First-principles data

[r2SCAN+rVV10] Lu-doped m-HfO2 (P21/c), 6.25 cat% Lu, with 1.56% compensating O vacancies, cell and ions relaxed to zero stress, single Hf30Lu2O63 SQS cell: direction-averaged clamped-strain static permittivity = 17.0, lowest principal static dielectric constant at constant strain = 14.2, intermediate principal low-frequency dielectric constant at constant strain, ionic plus electronic = 17.7, largest eigenvalue of the static dielectric tensor at fixed strain = 19.1